formula; space group; case; functional; remark; result
bixbyite In2O3; Ia-3; In vacancy (VIn), site 24d at 0.28 0 0.25; HSE06 hybrid DFT; further charges may be stable; "(+2/+1) CTL above the VBM 0.90 eV; (+2/+1) CTL below the CBM 1.69 eV; (+1/0) CTL above the VBM 1.31 eV; (+1/0) CTL below the CBM 1.29 eV; (0/-1) CTL above the VBM 2.04 eV; (0/-1) CTL below the CBM 0.55 eV"
BaCu2GeS4; P3121; Nd on Cu's site; HSE06 hybrid DFT; 4f levels left out; "(+2/0) CTL above the VBM 1.31 eV; (+2/0) CTL below the CBM 1.08 eV; (0/-2) CTL above the VBM 2.08 eV; (0/-2) CTL below the CBM 0.30 eV"